Simulation summary

With r²SCAN ΔSCF on r²SCAN+rVV10 geometries, we obtain for a surface Hf atom (bonded to 5 O and N, and to O of the adsorbate; 1.2 Å below the adsorbate-free surface's top heavy atom) beside the adsorbed product of the step N-H* + MoO2Cl2 → N-MoO2Cl* + HCl on aminated monoclinic HfO2(001), with 3.8 bridging NH2 and 3.8 bridging OH per nm² (coverage 0.95 per nm²) (remark: its lab check passed, but had no case like this; the surface is metastable, as it has a lower form; the product may have lower forms; less sure for a transition metal in a compound) a binding energy offset of the hafnium 4f7/2 photoemission peak from the substrate's own peak of -0.07 eV, an initial-state part of BE(Hf 4f7/2) − BE(substrate Hf 4f7/2) of -0.17 eV and a Hf 4f7/2 XPS shift due to final-state effects, measured from the substrate's own peak of 0.10 eV.